DFT results

[HSE06+D3(BJ)] Hf1 S6 Sn1 Zr1 in R3, at 0.5 GPa: volume = 21.4 Å³ per atom
[LDA] Li5 Pt1 in P6̄2m: volume = 14.3 Å³ per atom